First-principles data

Q: What does vdW-DF2 give for the (110) surface of MoPd2Si3 (Pmc2_1, No. 26) (film thickness 9.6 Å)?
A: The work function φ is 4.96 eV.

Q: What does vdW-DF2 give for the (100) surface of CdHg4SSe4 (I-4m2, No. 119) (film thickness 6.4 Å)?
A: The valence band maximum below the vacuum level is 5.64 eV.

Task: estimate the PBEsol result for a (10-10)-cut slab of LiTl2TiCl6 (around 12 Å in thickness, indices relative to the ordered structure's axes, outermost Cl exchanged for Br).
Answer: magnetic moment 0.10 Bohr magnetons per atom

Task: estimate the rVV10 result for neutral V(Pt) (site 1 of 3) in TaPt3S4Se4 (P3m1, No. 156) (36-atom cell, μi = μi(pure element)).
Answer: E_form 3.30 eV

Q: What does LAK give for a sheet of ZrTi2SnSe8?
A: The EA is 5.63 eV.

Q: What does PBEsol give for neutral Au(Al) (next to 2 Al) in La3AuAl3 (C2/m, No. 12) (supercell size: 42 atoms)?
A: The density of electronic states g(E) within roughly 0.4 eV on either side of the Fermi level is 0.705 states/eV per atom.

Task: estimate the r²SCAN result for the (001) surface of orthorhombic LuFeO3 (Pnma) (10.1 Å film).
Answer: surface energy σ 1.41 J m-2

Q: What does PBEsol+U give for the (100) surface of PuOBr (P4/nmm) (4.0 Å film)?
A: The max. atomic spin moment ms is 4.213 Bohr magnetons.

Task: estimate the r²SCAN result for Ga(Ge) in Sr2Au4Al3Ge (P-4m2, No. 115) (1-in-4 replacement).
Answer: density of electronic states g(E) within roughly 0.4 eV on either side of the Fermi level 0.391 states/eV per atom

Q: What does r²SCAN give for the (001) surface of CoTeO3 (Pnma, No. 62) (film thickness 5.3 Å) (remark: not the ground state)?
A: The EA is 3.59 eV.

Q: What does HSE06 give for Ti2Co3NiSiGe3 (P1)?
A: The computed E_gap is 0.00 eV.

Task: estimate the HSE06 result for the (110) surface of Hf4Zr3Ti (Pmn2_1, No. 31) (film thickness 10.6 Å).
Answer: work function φ 3.55 eV

Q: What does HSE06 give for the (110) surface of LaCu2SnSb (P4/nmm) (6.6 Å film) (remark: doubtful: the cells may differ in a second way, such as a distortion that only some of them made, so their differences needn't come from the stated change)?
A: The work function φ is 4.18 eV.

Task: estimate the PBEsol result for CoPd2Pt (R3m).
Answer: magnetic moment 0.73 Bohr magnetons per atom

Task: estimate the LDA result for chalcopyrite GaAlAs2 (I-42d) (remark: doubtful: it includes the strain energy of another functional's geometry).
Answer: enthalpy of formation -0.41 eV/atom

Q: What does LDA give for ZrTiI4 (Cm, No. 8) (remark: doubtful: it includes the strain energy of another functional's geometry)?
A: The enthalpy of formation is -1.21 eV/atom.

Q: What does GAM give for MgNiF5 (C2/c, No. 15) (remark: not the ground state)?
A: The max. atomic spin moment ms is 0.824 Bohr magnetons.

Task: estimate the EAM (force field) result for Ta8Co (I4/mmm).
Answer: incompressibility 175 GPa

Task: estimate the r²SCAN result for Si(Ga) in YPd3Ga4 (P4/mmm, No. 123) (1-in-16 replacement).
Answer: substitutional energy 0.15 eV

Q: What does r²SCAN+D3(BJ) give for a two-dimensional structure of TiSn4S5Se5 (Cm, No. 8) (number of layers: 2) (remark: doubtful)?
A: The valence band maximum below the vacuum level is 6.21 eV.

Task: estimate the PBEsol+DMFT result for a neutral Ba interstitial in BaSrCaFeO6 (F-43m) (30-atom cell).
Answer: largest persistent d-electron local moment in the paramagnet 2.851 Bohr magnetons and max. d-shell μ_inst 3.120 Bohr magnetons

Task: estimate the r²SCAN+SOC result for Li substituting for Ga in HfNiGa (P-62m) (1 in 9) (remark: doubtful: it includes the strain energy of another functional's geometry).
Answer: substitutional energy 1.65 eV

Task: estimate the N12-SX result for chalcopyrite AgAlS2.
Answer: computed largest gap near EF 3.294 eV and computed gap between the highest occupied and lowest unoccupied levels 3.294 eV
In experiments on it, the band gap is 3.13 eV (chalcopyrite).

Task: estimate the BEEF-vdW result for the (010) surface of Hf3BSe3 (P2_1/m, No. 11) (film thickness 8.9 Å) (remark: doubtful: it includes the strain energy of another functional's geometry).
Answer: surface energy σ 1.37 J m-2

Q: What does PBEsol give for the (11-20) surface of AgBr3 (R-3m) (8.4 Å film)?
A: The valence band maximum below the vacuum level is 6.26 eV.

Task: estimate the LDA result for Sn(Ga) (site 2 of 3) in InGa3Sb4 (Pm, No. 6) (1-in-12 replacement) (remark: doubtful: it includes the strain energy of another functional's geometry).
Answer: substitutional energy 0.70 eV

Task: estimate the PBEsol result for neutral Te(Ge) in LaAgGeTe3 (P2_1/m, No. 11) (24-atom cell, μi = μi(pure element)).
Answer: E_form 1.34 eV

Task: estimate the r²SCAN result for neutral V(Mg) in MgSc2In (Fm-3m, No. 225) (32-atom cell, μi = μi(pure element)).
Answer: E_form 0.95 eV

Q: What does SCAN+rVV10 give for Sb(Sn) (site 2 of 3) in Mg4Pd2Sn5 (P2/m, No. 10) (1-in-15 replacement) (remark: doubtful)?
A: The density of electronic states g(E) within roughly 0.4 eV on either side of the Fermi level is 0.379 states/eV per atom.

Task: estimate the HSE06 result for the (110) surface of HfTi2Sb (Cmcm, No. 63) (film thickness 7.6 Å) (remark: doubtful: it includes the strain energy of another functional's geometry).
Answer: surface energy σ 2.12 J m-2

Task: estimate the PBEsol result for Ru(Pd) in PdAl (P2_13, No. 198) (1-in-16 replacement).
Answer: density of electronic states g(E) within roughly 0.4 eV on either side of the Fermi level 0.346 states/eV per atom

Task: estimate the HSE06 result for the (10-10) surface of ScTiIr (P-62m, No. 189) (film thickness 3.8 Å).
Answer: density of electronic states g(E) within roughly 0.2 eV on either side of the Fermi level 0.503 states/eV per atom